Simulation summary

| crystal | functional | remark | result |
|---|---|---|---|
| decomposition of the BCl adsorbate to B and Cl adatoms on ruthenium (0001) | harmonic transition-state theory on rev-vdW-DF2 | this method missed its lab check on barriers | log10(k_f/s⁻¹) at 200 °C 5.8; log10(k_f/s⁻¹) at 300 °C 6.9; log10(k_f/s⁻¹) at 400 °C 7.7; base-10 logarithm of the per-site reverse rate constant in s⁻¹ at 300 °C and unit coverages 4.5 |
| SiHF(a) → SiH(a) + F(a) on the Si-terminated (10-12) face of TaSi2 | harmonic transition-state theory on RPBE//rev-vdW-DF2 | the surface itself rearranges | log10(k_f/s⁻¹) at 200 °C 5.7; log10(k_f/s⁻¹) at 300 °C 6.9; log10(k_f/s⁻¹) at 400 °C 7.8; base-10 logarithm of the per-site reverse rate constant in s⁻¹ at 300 °C and unit coverages 5.8 |
| decomposition of adsorbed RhCl(CO)2 to adsorbed RhCl(CO) and adsorbed CO on the Rh(111) surface | harmonic transition-state theory on r2SCAN+rVV10//rev-vdW-DF2 | the same calculation in rev-vdW-DF2 missed its lab check on barriers; the slab's lower magnetic state isn't used | log10(k_f/s⁻¹) at 200 °C 9.8; log10(k_f/s⁻¹) at 300 °C 10.4; log10(k_f/s⁻¹) at 400 °C 10.8; base-10 logarithm of the per-site reverse rate constant in s⁻¹ at 300 °C and unit coverages 7.2; log10 of the reactive sticking coefficient at 300 °C 0.0 |
| Al–ligand bond cleavage in Al(N(CH3)2)* to give Al* + N(CH3)2* on Mo(321) | harmonic transition-state theory on r2SCAN+rVV10//rev-vdW-DF2 | the same calculation in rev-vdW-DF2 missed its lab check on barriers | log10(k_f/s⁻¹) at 200 °C 6.7; log10(k_f/s⁻¹) at 300 °C 7.9; log10(k_f/s⁻¹) at 400 °C 8.7; base-10 logarithm of the per-site reverse rate constant in s⁻¹ at 300 °C and unit coverages 3.5 |
| decomposition of CH2CC* into CH2* + C2* on the Si-terminated (021) facet of TiSi2 in the C49 structure (cell axes a < c < b) | harmonic transition-state theory on rev-vdW-DF2 | this method missed its lab check on barriers | log10(k_f/s⁻¹) at 200 °C 1.1; log10(k_f/s⁻¹) at 300 °C 3.1; log10(k_f/s⁻¹) at 400 °C 4.5; base-10 logarithm of the per-site reverse rate constant in s⁻¹ at 300 °C and unit coverages 5.6 |
| SiH2I2(a) → SiH2I(a) + I(a) on the Si-terminated (111) face of NiSi2 | harmonic transition-state theory on RPBE//rev-vdW-DF2 | the reactant is unbound in this method, so this means little | log10(k_f/s⁻¹) at 200 °C 8.4; log10(k_f/s⁻¹) at 300 °C 9.1; log10(k_f/s⁻¹) at 400 °C 9.6 |
| CH2NH2(a) → CH2NH(a) + H(a) on the Al-terminated (110) face of Al3Ti | harmonic transition-state theory on r2SCAN+rVV10//rev-vdW-DF2 | the same calculation in rev-vdW-DF2 missed its lab check on barriers | log10(k_f/s⁻¹) at 200 °C 3.0; log10(k_f/s⁻¹) at 300 °C 4.7; log10(k_f/s⁻¹) at 400 °C 5.9; base-10 logarithm of the per-site reverse rate constant in s⁻¹ at 300 °C and unit coverages 5.9 |
| surface reaction CHCHCHC(ads) + O(ads) → CCHCHC(ads) + OH(ads) on Ir(111) | harmonic transition-state theory on optB88-vdW//rev-vdW-DF2 | the same calculation in rev-vdW-DF2 missed its lab check on barriers | common logarithm of the rate constant of the forward reaction in s⁻¹ per site, at 200 °C and unit coverages -1.3; common logarithm of the rate constant of the forward reaction in s⁻¹ per site, at 300 °C and unit coverages 1.3; common logarithm of the rate constant of the forward reaction in s⁻¹ per site, at 400 °C and unit coverages 3.1; base-10 logarithm of the per-site reverse rate constant in s⁻¹ at 300 °C and unit coverages 1.3 |